optB88-vdW//r2SCAN+rVV10 predicts that the reaction Mo(PhEt)2 → Mo(PhEt)* + PhEt* (Mo(PhEt)2 = bis(ethylbenzene)molybdenum) on clean Mo(110) (simulation cell cross-section 1.12 nm²) (remark: r2SCAN+rVV10 missed its lab check on barriers; a higher saddle may lie on the way; crowded by its periodic images; the adsorbed molecule has a nearly broken bond; the saddle may be that of another motion) has an activation energy Ea referenced to the adsorbed state of 0.30 eV.
transition-state theory on r2SCAN+rVV10 gives MoCl5 adsorbed on a full inhibitor layer of aniline (bound by aniline → C6H6N* + ½ H2; 4.5 per nm²) on clean TiN(100) (simulation cell cross-section 1.78 nm²) (remark: not checked against measurements; it binds more strongly between the inhibitors; its electronic state is in doubt; the adsorbed precursor is ionized, so this holds only at about one per cell; with estimated vibrations) an Arrhenius parameter Ea of molecular desorption at 400 °C of 1.07 eV, a log₁₀ of the Arrhenius prefactor for desorption of the intact molecule, in s⁻¹, at 400 °C of 16.8, a log10 k_des (k_des in s⁻¹) for desorption of the intact molecule at 250 °C of 6.5, a log10 k_des (k_des in s⁻¹) for desorption of the intact molecule at 400 °C of 8.8 and a log10 k_des (k_des in s⁻¹) for desorption of the intact molecule at 550 °C of 10.3.
scalar-relativistic PBE0 gives a pair of neutral In and Ir atoms in vacuum (lowest electronic state found, relative to the separated-atom limit) (remark: not checked against measurements) an E_int at R = 0.9 Å of 462.2 eV and an E_int at R = 1 Å of 291.4 eV.
ωB97M-V//r2SCAN+rVV10 with a CCSD(T) cluster correction predicts that the reaction Cl* + BuSH → SBu* + HCl (BuSH = butanethiol) on α-cristobalite SiO2(101) with 4.9 Cl per nm² (1.63 nm² cell) (remark: not checked against measurements) has a reaction energy from the separated reactants to the adsorbed products of -0.06 eV, a reaction energy from the separated reactants to the separated products of 0.20 eV and a by-product desorption energy of 0.26 eV.
r2SCAN on r2SCAN+rVV10 geometries gives a C atom (bonded to 3 F and C; one of 2 alike) of intact adsorbed hexafluoroacetylacetone (enol) on bare Cu(111) (coverage 1.14 per nm²) a net Bader charge of the carbon atom in the ground state of 1.81 e, a Bader charge of C with the core hole (hole charge included) of 0.82 e, a screening electrons gained by the adsorbate with the core hole (Bader count, which overstates charge transfer) of 0.62 and a max–min spread in initial-state C 1s chemical shifts among like atoms of 0.28 eV.
DD-RSH-CAM gives Hg on the Ga site in wurtzite gallium(III) nitride a shortest Hg–N bond length, q = +1 of 2.11 Å, a Hg off-site displacement, q = +1 of 0.13 Å, a shortest Hg–N bond length, q = 0 of 2.17 Å, a Hg off-site displacement, q = 0 of 0.11 Å, a shortest Hg–N bond length, q = -1 of 2.19 Å and a Hg off-site displacement, q = -1 of 0.06 Å.
ωB97X-D3(BJ) gives the transition state of the gas-phase oxidative addition Ru(PhEt) + NH3 → RuH(PhEt)(NH2) (triplet path; PhEt: ethylbenzene) a r_N–H (breaking bond) of 1.49 Å, a bond order (Mayer) of the N–H bond undergoing cleavage of 0.42, a r_Ru–N (forming bond) of 2.04 Å, a BO_Mayer(Ru–N) of the forming bond of 0.59, a r_Ru–H (forming bond) of 1.67 Å and a BO_Mayer(Ru–H) of the forming bond of 0.57.
HSE06 on r2SCAN geometries predicts that an O atom (bonded to 1 In, 1 Ga and 1 Zn; 3.29 Å from the defect) at an O vacancy holding two H (charge +2; as one H on metal and a hydroxyl; the missing O was bonded to 4 In; nearest metals In at 2.0 Å, In at 2.2 Å, In at 2.3 Å, In at 2.5 Å and Ga at 3.5 Å) in amorphous oxide with a metal composition of In:Ga:Zn = 3:1:2 (remark: such values missed their lab check; a learned potential made the glass; includes a lasting rearrangement of the glass) has a ¹⁷O NMR quadrupolar coupling parameter C_Q of 5.23 MHz.
CCSD(T)//PBE0-D3(BJ) gives the gas-phase reaction Al(hfac)Cl2 → Al(CF3)Cl2 + CF3C(O)CHCO (hfac: hexafluoroacetylacetonate) (remark: not checked against measurements) an enthalpy of reaction at 298 K of 358.7 kJ/mol.
transition-state theory on r2SCAN+rVV10 gives one H2 molecule in Si44N62H26 supercell representing amorphous SiN:H with 20 at% H (at the bottleneck of one simulation cell, in a ring of 10 Si and 10 N, centered 1.68 Å from the nearest atom of the unperturbed glass, shortest contact H–H 1.94 Å) (remark: not checked against measurements; the glass is a bond-switching model; uncertain by an order of magnitude or more; a real film may be far more permeable) a base-10 logarithm of the gas permeability of that cell in mol/(m·s·Pa) at 25 °C in the dilute limit of -22.3, a base-10 logarithm of the gas permeability of that cell in mol/(m·s·Pa) at 200 °C in the dilute limit of -18.9 and a base-10 logarithm of the gas permeability of that cell in mol/(m·s·Pa) at 400 °C in the dilute limit of -17.1.
RPBE gives P on the Al site in RuAl (ruthenium aluminide) in Pm-3m (remark: not checked against measurements) a ΔEf relative to the most stable P site (Ru-rich limit set by E_f = 0 for a native defect) of 0.00 eV, a ΔEf relative to the most stable P site (Al-rich limit set by E_f = 0 for a native defect) of 0.00 eV and a relative formation energy of P (most stable site = 0) at chemical potentials midway between the two limits of 0.00 eV.
ωB97M-V/C-PCM//B3LYP-D4 predicts that the aqueous cleavage of the Si-O bond of SiF3-OSO2OH (a cluster model of SiO2 in sulfuric acid) by water (helped by H3PO4) (extra explicit waters: 3, etchant: 1 M, mechanism: associative) (remark: this method missed its lab check; a lower path may exist) has a Gibbs free energy barrier at 25 °C (largest rise from the reactants or any preceding minimum, including off-path minima) of 31.5 kJ/mol and a log10 of the reaction rate per bond in 1/s from the Eyring equation at 25 °C with 1 M etchant of 7.3.
HSE predicts that an O atom (bonded to 2 Si at 1.62 to 1.63 Å with an angle of 131°; 3.3 Å from the defect's centre; 3.0 Å into the amorphous SiO2 from the interface) at a Si dangling bond (backed by three Si, a model of the Pb1 centre) with added SH (charge 0; 0.4 Å into the amorphous SiO2 from the interface) in a stack of SiO2 on Si(001) (remark: one small model of the interface) has a ground-state intrinsic atomic orbital charge q_IAO of O of -0.93 e.
optB88-vdW//r2SCAN+rVV10 predicts that the reaction MoCl5 → MoCl4* + Cl* at a full inhibitor layer of aniline (bound by aniline + OH* → C6H6N* + H2O; 3.9 per nm²), less one molecule per cell, on OH-terminated amorphous Ta2O5 (4.7 OH nm⁻²) (simulation cell cross-section 1.27 nm²) (remark: not checked against measurements; an unconfirmed saddle; one patch of a glass that a learned potential made; the adsorbed precursor is ionized, so this holds only at about one per cell; the slab has a lower form) has an activation energy Ea referenced to the adsorbed state of 0.71 eV.
optB88-vdW on rev-vdW-DF2 geometries gives an ordered monolayer of the silanetriol C12H28O3Si (O-H* + R-Si(OH)3 → O-Si(OH)2R* + H2O, R = dodecyl) on 4H-SiC(0001), with one OH on each top Si atom (Γ = 4.07 molecules nm⁻², 1/cell) (remark: not checked against measurements; on the hexagonally stacked one of this polytype's two terraces; the silanes aren't cross-linked) an average reaction energy per adsorbate (uncoated surface and gas as reference, negative = favourable) of -1.85 eV.
PBE0-D3(BJ)/SMD//B3LYP-D4 gives the Si(OH)F2-NHSiH3 + H3PO4 reaction in water (Si–N bond breaking, silicon nitride cluster model) (extra explicit waters: 3, etchant: 1 M, mechanism: associative) (remark: this method missed its lab check; the change with temperature is unreliable; ωB97M-V's Si-N barriers are far below those from measured etch rates) a log10 of the reaction rate per bond in 1/s from the Eyring equation at 80 °C with 1 M etchant of 7.0 and a log10 of the reaction rate per bond in 1/s from the Eyring equation at 160 °C with 1 M etchant of 5.9.
r2SCAN+rVV10 predicts that a T-phase (P42/nmc) HfO2 (101) film with 6 layers of metal ions and vacuum on both sides (2 Sc on Hf sites and 1 O vacancy per 45 Å² cell, dopants in the innermost layers, clean surfaces, indices of the 3.6 × 3.6 × 5.2 Å bulk cell) (remark: not checked against measurements; includes the doped film's leaving its phase) has an average effective coordination number of Sc of 6.55, a mean Sc bond distance of 2.157 Å, an average Bader charge of Sc of 2.13 e, a Sc–Sc nearest-neighbour separation of 4.97 Å, a separation of the closest Sc–V_O pair of 2.26 Å and an average change in bond vectors far from the dopants of 0.52 Å.
BEEF-vdW on rescaled rev-vdW-DF2 geometries gives Ga in place of one Si atom 4.6 Å below the Si-terminated NiSi2(111) surface (remark: the same calculation in rev-vdW-DF2 missed its lab check on pure metals) a substitution energy of Ga for Si (Ga referenced to gas-phase GaH3 minus 3/2 H2, Si to solid Si) of -1.56 eV.
r2SCAN+rVV10 on rescaled rev-vdW-DF2 geometries gives Br in place of one Si atom in the top plane of the Si-terminated hexagonal MoSi2(10-11) surface (Br relaxes off the site) (remark: the same calculation in rev-vdW-DF2 missed its lab check on pure metals) a reaction energy for substituting Br for Si, consuming HBr(g) and yielding ½ H2(g) and Si(s) of -0.53 eV and an E_segr from a like site at 4.5 Å depth to this site (negative if exothermic) of -5.10 eV.
HSE predicts that interstitial B inside the layer in free-standing monolayer 2H-WSe2 (remark: the same atoms are lower as another defect; such values missed their lab check) has a (+/0) charge transition level above the VBM of 0.69 eV, a (+/0) charge transition level below the CBM of 1.39 eV, a (+1/0) transition level referenced to vacuum of -4.78 eV, a (0/−) charge transition level above the VBM of 1.26 eV, a (0/−) charge transition level below the CBM of 0.81 eV and a (0/-1) transition level referenced to vacuum of -4.21 eV.
ωB97M-V//ωB97X-D3(BJ) predicts that the gas-phase abstraction pathway from RuF5 + H to RuF4 + HF (remark: this method missed its lab check on transition metals' reaction enthalpies) has a ΔH_rxn at 298 K of -326.4 kJ/mol, a ΔGr at 1 bar and 100 °C of -341.7 kJ/mol, a ΔGr at 1 bar and 200 °C of -345.3 kJ/mol, a ΔGr at 1 bar and 300 °C of -348.7 kJ/mol and a ΔGr at 1 bar and 400 °C of -351.8 kJ/mol.
r²SCAN gives F on O's site in amorphous In-Ga-Zn oxide (In:Ga:Zn = 3:1:1) (at an O site originally bonded to In at 2.03 Å, In at 2.06 Å, In at 2.09 Å) (remark: a learned potential made the glass; not checked against measurements; one site in one model) a ΔE for filling V_O with ½F2 (q = 0 → +1, EF = E_CBM, negative if favorable) of -4.99 eV and a ΔE for filling V_O with ½F2 (q = +2 → +1, EF = E_CBM, negative if favorable) of -4.48 eV.
DFT-LDA predicts that w-Al0.75Sc0.25N:B with B at 8.33% of cation sites (film orientation (0001), biaxial strain +3%, one Al32Sc12B4N48 SQS, switching path: uniform, via layered hexagonal) (remark: the same calculation in r2SCAN+rVV10 missed its lab check; real films switch at far lower fields) has an intrinsic switching field from the maximum slope of the energy path, forward of 12.5 MV/cm and an intrinsic coercive field for backward switching, from the steepest slope of the energy path of 13.5 MV/cm.
rev-vdW-DF2 predicts that a layer of OH adsorbed on the scandium/silicon-terminated (010) facet of ScSi (indexed with c < a < b) (cell cross-section 1.16 nm^2) (remark: the surface itself rearranges) has a WF at 12.0 per nm² of 3.70 eV, a Δq_Bader per adsorbate (mean, negative for electron gain) at 12.0 nm⁻² of -0.69 e, a WF at 13.8 per nm² of 3.91 eV and a Δq_Bader per adsorbate (mean, negative for electron gain) at 13.8 nm⁻² of -0.68 e.
PBE0-D3(BJ)//ωB97X-D3(BJ) predicts that the reaction W(OH)3(g) → W(OH)2(g) + OH(g) (remark: not checked against measurements; a ground state's spin is unsure) has a BDE(0 K) of 4.41 eV.
r²SCAN gives w-AlN:In with In at 16.7% of cation sites (single-domain (0001) epitaxial film, -3% biaxial strain, alloy modeled by one Al40In8N48 SQS) (remark: the same calculation in r2SCAN+rVV10 missed its lab check) a piezoelectric modulus d33,f of a laterally clamped film along the surface normal of 1.99 pm/V.
harmonic transition-state theory on rev-vdW-DF2 predicts that the reaction Co(NO)* → Co* + NO* on Si-terminated CoSi2(111) precovered with 2.7 Co per nm² (1.12 nm² cell) (remark: this method missed its lab check on clean surfaces' barriers; the program warned about an electronic state) has a log10 of the forward rate constant in s⁻¹ at 200 °C of -2.4, a log10 of the forward rate constant in s⁻¹ at 300 °C of 0.3, a log10 of the forward rate constant in s⁻¹ at 400 °C of 2.2 and a 300 °C reverse rate constant per site at unit coverages, log10(k/s⁻¹) of -0.4.
B3LYP-D4/C-PCM with no outer waters predicts that aqueous [Ce(C3H2O4)(H2O)8]⁺ (tricapped trigonal prismatic, doublet, ligand bound by 1 carboxyl O; ligand, in any protonation state: malonate) has a maximum harmonic vibrational wavenumber of 3839 cm⁻¹.
r2SCAN+rVV10 gives the reaction Ru(tmm)(CO)3 → C7H5O3Ru* + H* (by C-H scission; Ru(tmm)(CO)3 = tricarbonyl(trimethylenemethane)ruthenium) at a full inhibitor layer of benzaldehyde (bound by benzaldehyde → C7H5O* + ½ H2; 2.5 per nm²) on clean Ru(0001) (simulation cell cross-section 1.57 nm²) (remark: not checked against measurements; the inhibitors move aside, over an unknown barrier) a transition-state energy relative to the separated reactants of 1.35 eV, an activation energy Ea referenced to the adsorbed state of 2.11 eV, a change in transition-state energy on inhibition, inhibited minus uninhibited, most favourable site on each surface of 4.99 eV and a reaction energy from the separated reactants to the adsorbed products of 0.66 eV.
rev-vdW-DF2 on r2SCAN+rVV10 geometries gives the reaction Si-C + H2O → Si-OH + H-C of one molecule with one Si-C bond in amorphous Si42C10O64 cell representing H-free SiOC with 9 at.% C (3-bond average, typical sites) (remark: the same calculation in r2SCAN+rVV10 missed its lab check on reaction energies; the glass is a bond-switching model) an E(product) − E(empty glass) − E(free molecule) of 0.72 eV.
r²SCAN predicts that Mo-doped SnO2 (P42/mnm, 3.12% of Sn sites substituted, 8.6×10²⁰ cm⁻³) (non-SOC calculation, ordered array of neutral impurities, host at its undoped r2SCAN lattice constants) (remark: the same calculation in HSE06 missed its lab check; dopant states pin the Fermi level, so the carrier count is an estimate) has a cc component of the optical mass tensor for undoped host bands rigidly filled to the same electron density of 0.229 mₑ and a m*_opt ⊥ c (undoped host, rigid bands, same n) of 0.277 mₑ.
scalar-relativistic MP2 gives a pair of neutral Xe and Tl atoms in vacuum (lowest-lying state found, unrestricted orbitals) (remark: less sure, as one determinant describes the pair poorly; unlike r2SCAN's) a number of spin-up minus spin-down electrons with the atoms 0.8 Å apart of 3.